{"formula": "elementary step CCHCCHCH(C)O* + * → CCHCCCH(C)O* + H* on Ru(10-15)", "xc": "rev-vdW-DF2", "remark": "not checked against measurements", "energy of reaction with all species adsorbed separately [eV]": 0.09}
{"formula": "decomposition of surface-bound Mo(cyclo-CCHCHCHCH) to adsorbed Mo and adsorbed cyclo-CCHCHCHCH on molybdenum (111)", "xc": "RPBE//rev-vdW-DF2", "remark": "this method puts whole depositions too far uphill", "energy of reaction with all species adsorbed separately [eV]": 0.13}